Calculated properties

[r2SCAN+rVV10] C5BCl2MnO5 in Fdd2, No. 43: computed minimum vertical band gap = 4.035 eV
[DFT (PBEsol)] ordered Sn0.5Ge2.5Pb in Pmm2, No. 25, uniaxial [001] strain of -2.25%, laterally clamped: near-Fermi-level density of states (DOS, window half-width ≈ 0.2 eV) = 0.134 states/eV per atom, energy difference ΔE with respect to the unstrained lattice = 3.640 meV per atom, uniaxial stress (tension positive) = -1.641 GPa
[DFT (PBEsol)] Hf3VNi4 in P4/mmm, No. 123: Poisson's ratio (Hill) = 0.393, aggregate compressional wave velocity VP = 4.335 km/s, polycrystalline transverse sound velocity = 1.822 km/s, elastic-constant Debye temperature TD = 251.2 K
[rev-vdW-DF2] SnF3Br in Pmmn, No. 59: heat of formation = -1.97 eV per atom
[HSE06+D3] SnTeS4 in P-1, No. 2, P-1 atomic arrangement with 58% mixed pairs: atomic volume = 24.5 Å³ per atom
[revTPSS] CaBiAsO6 in P312, No. 149: heat of formation = -1.55 eV per atom
[MACE-MPA-0 (machine-learned potential)] CoPd4In5 in P4/mmm, No. 123 (remark: without LO-TO splitting): top zone-centre optical mode = 157 cm^-1
[GAM] CSe2 (carbon diselenide) in P4_2/mnm, No. 136, P = 3 GPa, starting from P41212 (remark: doubtful: it includes the strain energy of another functional's geometry): ΔH relative to P42/mnm = -5.20 meV per atom
[TASK] PbSn2ZnTe4 in Pmm2, No. 25, at p = 1.5 GPa: 589 nm reflectivity = 50.74 %, k (589 nm) = 2.777, real refractive index (193 nm) = 1.152, k (193 nm) = 1.502
[DFT-LDA] ordered Si1.5Ge0.5C in Cm, No. 8: near-Fermi-level density of states (DOS, window half-width ≈ 0.4 eV) = 0.137 states/eV per atom
[DFT-LDA] TaVSSe3 in P3m1 (remark: doubtful: it includes the strain energy of another functional's geometry): heat of formation = -0.85 eV per atom
[MACE-MPA-0 (machine-learned potential)] NbPt2Al5 in I4/mmm: bulk modulus B0 = 141 GPa